DFT results

Si(111), with one OH on each top Si atom, surface Si atom (bonded to 3 Si, and to C of the adsorbate; 1.6 Å below the adsorbate-free surface's top heavy atom) beside reacted InMe3 (split into C2H7InO (with OH from the slab, with no bond to the surface) and CH3 (on Si)), coverage 0.87 per nm²; r2SCAN+rVV10 (remark: an idealized termination; other products may be lower); silicon–silicon bond length: 2.35 Å; Si–C(ads) bond length: 1.90 Å
bare Si₀.₅Ge₀.₅(100) slab with surface dimers buckled in a p(2 × 2) pattern, surface Si atom (bonded to Si and 2 Ge, and to P of the adsorbate; 0.7 Å below the adsorbate-free surface's top heavy atom) beside intact adsorbed PH3, adsorbed at an areal density of 0.82/nm²; r2SCAN+rVV10 (remark: one random arrangement of the alloy); silicon–silicon bond length: 2.35 Å; Si-Ge bond length (min): 2.41 Å; length of the longest silicon–germanium bond: 2.52 Å; Si–P(ads) bond length: 2.29 Å